Al2O3 (Pna21), +2.4% biaxial strain in the (010) plane, other dimensions held
functional: PET-OMat-S (machine-learned potential)
E(ε) − E(0): 14.74 meV/atom
average in-plane normal stress (+ tensile, − compressive): 9.912 GPa

rutile VO2 (P42/mnm), +3% uniaxial strain along [100]
functional: GGA-PBEsol
D(E) averaged from about 0.2 eV below to about 0.2 eV above E<sub>F</sub>: 0.516 states/eV per atom
spin polarization near the Fermi level: 81.01 %
maximum local spin moment: 0.798 Bohr magnetons
E(ε) − E(0): 4.182 meV/atom
axial stress under uniaxial loading (tensile positive): 4.907 GPa

AuScBr<sub>4</sub> (C2/m)
functional: LDA
cell volume per atom: 26.5 Å^3/atom

Ti<sub>3</sub>N<sub>2</sub>O<sub>3</sub> (Cm), (010) in-plane biaxial strain of +0.5%
functional: r²SCAN
cell volume per atom: 11.5 Å^3/atom